First-principles data

formula; case; functional; remark; electronic DOS in a window of about ±0.2 eV centered on the Fermi energy [states/eV per atom]
iron selenide; ultrathin sheet, isotropic in-plane strain of +1.5%; PW91+SOC; doubtful; 0.659